Within HISS, the (100) surface of TaW5Mo (Fmm2) (7.9 Å film) is found to have a theoretical energy band gap of 0.00 eV.
the Rh₃Zn₂Al (010) surface (No. 65) (18.9 Å film) was studied in PET-OMAD-S (machine-learned potential), where its surface energy equals 2.09 J m-2.
Within DFT-r2SCAN, the point defect Al_Si (9-fold site) in PdNi₂Si₄ (No. 166) (1 in 16) is found to have an electronic density of states near the Fermi level (within about 0.4 eV) of 0.265 states/eV per atom.
V substituting for Cu in θ-Al2Cu (I4/mcm) (25% V) was studied in DFT-r2SCAN, where its length of lattice vector a equals 6.024 Å, its c lattice constant equals 4.917 Å, its mean dopant–neighbour distance over the 10 closest atoms equals 2.571 Å and its ΔV_atom/V_atom equals 3.265 %.